{"formula": "gas-phase dissociative electron attachment e⁻ + Ru(OMe) → Ru + OCH3⁻", "xc": "r2SCAN-D4//ωB97X-D3(BJ)", "remark": "not checked against measurements; an atom's spin-orbit lowering may be too small", "thermodynamic energy threshold E_thr at 0 K [eV]": 1.42}
{"formula": "SiCl(C₂H₄)⁺ (rearranged) + Cl + 2e⁻ channel in the electron ionization of gas-phase SiCl₂(C₂H₄)", "xc": "PBE0-D3(BJ)//ωB97X-D3(BJ)", "remark": "not checked against measurements", "thermodynamic energy threshold E_thr at 0 K [eV]": 11.89}
{"formula": "gas-phase ion-pair formation e⁻ + AlMe2(CH2tBu) → AlMe(CH2tBu)⁺ + CH3⁻ + e⁻", "xc": "PBE0-D3(BJ)//ωB97X-D3(BJ)", "remark": "not checked against measurements", "thermodynamic energy threshold E_thr at 0 K [eV]": 9.17}
{"formula": "the gas-phase ion-pair formation e⁻ + Mg(NEtMe)(OH) → Mg(OH)⁻ + NEtMe⁺ (rearranged) + e⁻", "xc": "ωB97M-V//ωB97X-D3(BJ)", "remark": "not checked against measurements", "thermodynamic energy threshold E_thr at 0 K [eV]": 6.96}
{"formula": "the gas-phase dissociative ionization e⁻ + MoCp(OH)2 → MoCp(OH)⁺ + OH + 2 e⁻", "xc": "PBE0-D3(BJ)//ωB97X-D3(BJ)", "remark": "not checked against measurements; a ground state's spin is unsure", "thermodynamic energy threshold E_thr at 0 K [eV]": 9.64}
{"formula": "reaction MoF₅(NCO)(g) + e⁻ → MoF₅⁻(g) + NCO(g)", "xc": "r2SCAN-D4//ωB97X-D3(BJ)", "remark": "not checked against measurements", "thermodynamic energy threshold E_thr at 0 K [eV]": -0.04}
{"formula": "reaction RuF(CO)(g) + e⁻ → Ru(CO)⁺(g) + F⁻(g) + e⁻", "xc": "PBE0-D3(BJ)//ωB97X-D3(BJ)", "remark": "not checked against measurements", "thermodynamic energy threshold E_thr at 0 K [eV]": 8.63}
{"formula": "reaction Co(O)H(g) + e⁻ → CoO⁺(g) + H⁻(g) + e⁻", "xc": "PBE0-D3(BJ)//ωB97X-D3(BJ)", "remark": "not checked against measurements", "thermodynamic energy threshold E_thr at 0 K [eV]": 10.47}
{"formula": "the gas-phase dissociative ionization e⁻ + MoFCl → MoF⁺ + Cl + 2 e⁻", "xc": "ωB97M-V//ωB97X-D3(BJ)", "remark": "not checked against measurements", "thermodynamic energy threshold E_thr at 0 K [eV]": 11.96}
{"formula": "free-electron attachment to vapor-phase NHBr₂ releasing one hydrogen atom and leaving NBr₂⁻ as a loosely bound adduct of its fragments", "xc": "r2SCAN-D4//ωB97X-D3(BJ)", "remark": "not checked against measurements", "thermodynamic energy threshold E_thr at 0 K [eV]": 0.86}
{"formula": "the gas-phase dissociative electron attachment e⁻ + InMePh → InPh⁻ + CH3", "xc": "r2SCAN-D4//ωB97X-D3(BJ)", "remark": "not checked against measurements", "thermodynamic energy threshold E_thr at 0 K [eV]": 0.45}
{"formula": "reaction Mo(O)HCl(g) + e⁻ → MoHCl⁺(g, rearranged) + O⁻(g) + e⁻", "xc": "r2SCAN-D4//ωB97X-D3(BJ)", "remark": "not checked against measurements", "thermodynamic energy threshold E_thr at 0 K [eV]": 13.57}